Calculated properties

crystal, case, method, remark, result
InGaZnO₄ with an amorphous structure, "O atom (bonded to 1 In, 1 Ga and 2 Zn; 3.00 Å from the defect) at interstitial H (charge +1; as a hydroxyl; nearest metals Zn at 2.3 Å, Ga at 2.5 Å, Zn at 2.6 Å, Ga at 2.7 Å and Zn at 3.4 Å)", r²SCAN, such values missed their lab check; a learned potential made the glass, ¹⁷O quadrupolar coupling constant C_Q 3.34 MHz; EFG asymmetry parameter η 0.48
reaction Ru(EtCp)2* → Ru(cyclo[C(CH2CH2)CHCHCHCH])(EtCp)* + H* on Ru(10-11), -, optB88-vdW//rev-vdW-DF2, this method puts whole depositions too far uphill, reaction energy with each species adsorbed separately -2.35 eV
bare m-HfO₂(-111) surface, "O atom (in C2H3O2; bonded to C, and to Hf of the surface; one of 2 alike) of reacted acetic acid (split into C2H3O2 (on Hf) and H (on O)), surface coverage 0.76 nm⁻²", HSE06 ΔSCF on r2SCAN+rVV10 geometries, "its lab check passed, but had no case like this; other products may be lower", "O 1s BE (vs. E_vac of the adsorbate-free surface, one-point calibration to experiment) 537.25 eV; ΔE_B(O 1s) relative to the substrate line 1.77 eV"
Ag_4 cluster on α-cristobalite SiO₂(101) functionalized with F at 4.9 per nm², lowest-energy flat-lying configuration, r2SCAN+rVV10, -, "shortest intracluster Ag–Ag distance 2.57 Å; closest contact with a surface F atom 2.63 Å; sum of the Bader charges of the cluster atoms 0.12 e; net Hirshfeld spin moment of the cluster 0.0 Bohr magnetons; cluster–support adhesion energy, E_adh (gas-phase cluster fixed in the adsorbed geometry as reference, positive for binding) 0.75 eV"
interstitial C at the coincidence interface of tetragonal MoSi2(110) with N-terminated TiN(111), "one solute atom per 0.71 nm², matched at 4:9 surface cells, rotated by 0.1°, TiN strained by 0.9% and 0.6%", r²SCAN, "not checked against measurements; an idealized interface, with no sites tried inside the TiN", lowest segregation energy relative to an interstitial site in bulk MoSi₂ (negative = favored) -3.73 eV
c-Si, "complex formed by a substitutional B dopant and a substitutional Te dopant, charge +1, C3v symmetry, local vibrational mode: the only one, 2-fold degenerate", r²SCAN, -, "wave number within the harmonic approximation 639 cm⁻¹; harmonic vibrational frequency (64-site supercell, single k-point) 645 cm⁻¹; harmonic vibrational frequency with the defect's ¹¹B replaced by ¹⁰B 664 cm⁻¹"
amorphous In-Zn oxide (In:Zn = 1:2), "O atom (bonded to 1 In and 3 Zn; 3.05 Å from the defect) at interstitial H (charge +1; as a hydroxyl; nearest metals Zn at 2.5 Å, Zn at 2.5 Å, In at 2.7 Å, In at 2.9 Å and Zn at 3.1 Å)", LAK on r2SCAN geometries, such values missed their lab check; a learned potential made the glass; includes a lasting rearrangement of the glass, ¹⁷O quadrupolar coupling constant C_Q -2.42 MHz
CH₃CH₂CH₂* dissociation to CH₃CHCH₂* + H* on the CoAl(110) surface exposing both Al and Co, -, RPBE//rev-vdW-DF2, not checked against measurements, reaction energy with each species adsorbed separately -0.52 eV
CH₃C(C)O adsorbate on Mo(321), -, r2SCAN+rVV10//rev-vdW-DF2, the same calculation in rev-vdW-DF2 missed its lab check, "E_form (ref. CH₄(g), H₂O(g), H₂(g)) 1.28 eV"